PtNi₆Ge [P6̄m2], neutral Pt antisite on the Ni site (Pt_Ni) (site 2 of 2), 24 atoms/cell
functional: HSE06
remark: doubtful: the cells may be in different spin or electronic states, so their differences needn't come from the stated change
density of states within about 0.4 eV of the Fermi energy: 0.332 states/eV per atom
spin polarization near the Fermi level: -23.66 %
cell spin magnetic moment: 13.39 μB
largest local spin magnetic moment μ_spin: 0.868 μB